Simulation summary

| crystal | space group | theory | ρ [g/cm3] | E_hull (compound itself excluded from the hull) [meV/atom] | E_coh [eV atom⁻¹] | DOS at EF [per eV per atom] |
|---|---|---|---|---|---|---|
| NiCuSb2 | P-3m1 | r²SCAN | 8.31 | 15 | 3.52 | 0.35 |